DFT results

transition-state theory with Eckart tunneling on PW6B95-D3(BJ)//ωB97X-D3(BJ) predicts that the gas-phase reaction HfCpCl3 + SiH(OSiH3)3 → Hf(Si(OSiH3)3)Cl3 + CpH (second reactant: a molecular model of a hydride; surface modeled: silica) (remark: not checked against measurements; another of the model's groups binds in the highest saddle, which may lie too low) has a log10 of the rate constant in cm³ molecule⁻¹ s⁻¹ (100 °C, high-pressure limit) of -47.8, a log10 of the rate constant in cm³ molecule⁻¹ s⁻¹ (200 °C, high-pressure limit) of -41.3, a log10 of the rate constant in cm³ molecule⁻¹ s⁻¹ (300 °C, high-pressure limit) of -37.0 and a log10 of the rate constant in cm³ molecule⁻¹ s⁻¹ (400 °C, high-pressure limit) of -33.9. LAK ΔSCF on r2SCAN geometries predicts that a Hf atom (bonded to 7 O at 2.04 to 2.27 Å; bonded to the added O; 3.2 Å into the amorphous HfO2 from the electrode's outer plane) at interstitial O (1.5 Å into the amorphous HfO2 from the electrode's outer plane) in a stack of TiN(001)–amorphous HfO2–TiN(001) junction with O added at an areal density of 5.2 nm⁻² (remark: atoms' shifts narrowly missed their lab check; one small model of the interface; the stack has a lower, rebuilt form; includes a wider rearrangement of the stack; atoms move off their sites; the oxide's binding energies are probably too high) has a difference of the Hf 4f binding energy from that of gaseous HfF4 (the solid's counted from the Fermi level, and the gas's from the vacuum level) of -8.90 eV. HSE06 gives the Ge-F pair (Ge_Si–F_O) in α-quartz SiO2 (charge 0, spin 1/2, about C1 symmetry, nucleus: O with 2 Si at 1.61 to 1.62 Å, 2.8 Å from the atom with the most spin) a principal ¹⁷O hyperfine value (smallest in size) of -53.7 MHz, a principal ¹⁷O hyperfine value (middle in size) of -53.9 MHz, a principal ¹⁷O hyperfine value (largest in size) of -79.2 MHz and a core-polarization part of the isotropic ¹⁷O hyperfine coupling of 5.79 MHz. non-spin-polarized r2SCAN+rVV10//rev-vdW-DF2 predicts that direct dissociation of SiC* to adsorbed C and adsorbed Si over Ru(0001) (remark: the same calculation in rev-vdW-DF2 missed its lab check; these minima needn't be the lowest) has a forward barrier from the local minimum just before the transition state of 0.389 eV and a reverse barrier from the local minimum just after the transition state of 0.490 eV.